| crystal | case | theory | remark | average Born effective charge of Pr [e] | average Born effective charge of Hf [e] | average Born effective charge of Zr [e] | average Born effective charge of O [e] |
|---|---|---|---|---|---|---|---|
| tetragonal P42/nmc Hf₀.₅Zr₀.₅O₂ with Pr substituting 12.5% of the cation sites and charge-compensating vacancies on 3.12% of the O sites | cell and ions relaxed to zero stress, single Hf₁₄Zr₁₄Pr₄O₆₂ SQS cell | r²SCAN+rVV10 | the tetragonal cell is distorted, and is tetragonal only on average | 4.18 | 5.23 | 5.37 | -2.66 |